DFT results

Q: What does PBE0-D3(BJ)/SMD//B3LYP-D4 give for the aqueous reaction H3PO4 + Sc(OH)2(OSc(OH)2(H2O))(H2O) → Sc(OH)2(OP(O)(OH)2)(H2O) + Sc(OH)3(H2O) (1 molar in pure water, molecules treated as undissociated, explicit solvent omitted) (remark: checked against only a few measurements)?
A: The Δ_rG(25 °C) is -20.9 kJ/mol.

Q: What does DFT-r2SCAN give for the vacancy-F pair (V_Hf–F_O) in zircon-type HfSiO4 (charge -3, Cs symmetry, atom: the defect's F, with 1 Si and 1 Hf as neighbours)?
A: The maximum eigenvalue of the atom's 3×3 on-site Hessian block (all other atoms frozen) is 31.1 eV/Å², the intermediate principal value of the onsite force-constant tensor Φ_ii (all other atoms clamped) is 5.96 eV/Å² and the on-site force constant along the softest direction (all other atoms fixed) is 3.53 eV/Å².